Simulation summary

Compound; Symmetry; System; Functional; Remark; Result
PrAg2Al3; P6/mmm, hexagonal; -; PBEsol; -; average volume per atom 19 Å3/atom
Y3N2S; P-3m1; -; r2SCAN; -; absolute reflectance anisotropy between polarizations at 555 nm 16 points
ScAl7N8; Pm, monoclinic; -; r2SCAN; -; "ion-clamped dielectric constant 4.58; frequency of the softest optical mode at the Brillouin-zone center 133 cm-1; maximum zone-center phonon frequency with LO-TO splitting 884 cm-1"
Au2SnSb; P-6m2, hexagonal; -; r2SCAN; -; "rms Fermi velocity 9.99 10⁵ m/s; plasma frequency ω_p along a 6.89 eV; plasma energy along the b direction 6.89 eV; plasma energy along the c direction 6.06 eV"
CdIn2SiN4; Pmn2_1, orthorhombic; -; r2SCAN; -; "shear modulus 72 GPa; E 188 GPa"
Li3Pt4Ge; R-3m, rhombohedral; spin-orbit: if heavy; Ziman's formula (on r²SCAN's electron-phonon coupling, with PBEsol's spin-orbit correction); -; phonon-limited TCR at 300 K (r2SCAN, including any SOC correction) 0.366 % per K
FeNiB2; Pmc2_1, orthorhombic; -; r2SCAN; -; bulk modulus 249 GPa
RbLuF4; Pmma, orthorhombic; -; HSE06; -; calculated smallest valence-to-conduction band separation at the same k-point 8.09 eV
Hf2N; P-3m1, trigonal; -; r²SCAN, intrinsic part, bands filled at 300 K; -; "r2SCAN SHC -200 ħ/e S/cm; r2SCAN spin Hall conductivity with spin polarization parallel to the spin current 71 ħ/e S/cm"
MgZnS2; I-42d, tetragonal; temperature: 300; Boltzmann equation in the hybrid HSE06; -; "average κ_L at 300 K (HSE06, BTE) 14.79 W m⁻¹ K⁻¹; min. principal κ_L (300 K, BTE, HSE06) 14.39 W m⁻¹ K⁻¹; ratio of κ_L along the most conductive direction to that along the least conductive at 300 K (Boltzmann transport, HSE06) 1.08; average phonon linewidth-to-frequency ratio at 300 K from the Boltzmann transport equation with HSE06 0.98 %; off-diagonal share of the lattice thermal conductivity at 300 K in an HSE06 BTE calculation 1.35 %"
Ta6W; Cmmm, orthorhombic; -; r2SCAN; -; "shear modulus 59 GPa; E 162 GPa"
Na3CaFe2(PO4)3; R-3c; -; r²SCAN+U; -; bulk modulus 107 GPa
In3SbSe2; I4/mmm, tetragonal; (001) slab; r²SCAN+rVV10; -; specific surface energy 0.5 J m⁻²
AgTe4; C2; -; r²SCAN+rVV10; -; bulk modulus 28 GPa
LaOBr; P4/nmm, tetragonal; -; r2SCAN; -; bulk modulus 42 GPa
CsCuGeSe3; P4cc; (101) surface; r2SCAN; perhaps lowered by a distortion; specific surface energy 0.2 J m⁻²
Sr2Ir3O8; C2/m, monoclinic; (110) slab; r2SCAN; -; specific surface energy 1.0 J m⁻²
Ni2Be6Si; I4_1/amd, tetragonal; -; r2SCAN; -; "mass per unit volume 4.35 g/cm³; ΔE vs. competing phases 40 meV atom⁻¹; cohesion energy 4.34 eV per atom; Fermi-level density of states 0.15 per eV per atom"
InGa2N3; Cmc21; -; HSE06; -; calculated band-gap energy 2.0 eV
NbZn2Ga; P4_2/mmc, tetragonal; (112) slab; r2SCAN; -; electron work function 4.6 eV
NaLi3Cu2Sn2; R3m, rhombohedral; -; r2SCAN; -; total magnetic moment per atom 0.0 μ_B/atom
antiperovskite Li3HTe; -; temperature: 300; r2SCAN; -; "lattice thermal conductivity along the most conductive direction at 300 K (BTE, r2SCAN) 2.16 W m⁻¹ K⁻¹; lattice contribution to the thermal conductivity at 300 K (directional average, single isotope per element, r2SCAN + BTE) 2.19 W m⁻¹ K⁻¹; fractional four-phonon contribution to the inverse lifetime of heat-carrying phonons at 300 K from Boltzmann transport theory at the r2SCAN level 13.0 %; phonon mean free path at 50% cumulative lattice thermal conductivity at 300 K (BTE, r2SCAN) 9.3 nm; lattice thermal conductivity along the a axis at 300 K from the Boltzmann transport equation with r2SCAN 2.16 W m⁻¹ K⁻¹; lattice contribution to the thermal conductivity along b at 300 K (Boltzmann transport, r2SCAN meta-GGA) 2.16 W m⁻¹ K⁻¹"
Sc20Zr7N26; R-3m, rhombohedral; -; r²SCAN, for the best-conducting or the mean polarisation; -; first plasmon energy E_p (best-conducting or mean polarisation) 2.00 eV
RhSnSbO6; P4_2nm, tetragonal; -; r2SCAN; -; total magnetic moment per atom 0.0 μ_B/atom